DFT results

formula & symmetry & case & theory & computed E$_g$ [eV] \\
\hline
BaLaNi$_2$As$_2$ & P$\bar{3}$m1 & - & HSEsol & 0.0 \\
Cu8GaSi2 & Immm & - & HSE & 0.0 \\
Rb$_3$NbSe$_2$Te$_2$ & Fmm2 & - & MS1 & 1.7 \\
Hf3Zr2C2N3 & I4mm & (110) surface, 6.8 Å film & HSE & 0.0 \\
CoCuAl$_3$ & R3m & - & PBEsol+DMFT & 0.0 \\
NbRh8 & I4/mmm & (001) surface, 5.7 Å film & r²SCAN & 0.0 \\
Sc$_2$Co$_2$Si & C2/c & - & TASK & 0.0 \\
SrNi2Ga2 & Fddd & (010) surface, 7.8 Å film & HSE & 0.0 \\
WCo$_5$Al$_4$ & P4/mmm & - & SG4 & 0.0 \\
AgAl$_7$ & R$\bar{3}$m & (11$\bar{2}$0)-oriented surface, 4.3 Å film & HSEsol & 0.0 \\
Sr$_2$Pd & I4/mcm & (101)-oriented surface, 12.7 Å film & HSE & 0.0 \\
CaNi$_2$Cu$_4$ & I4/mmm & - & HISS & 0.0 \\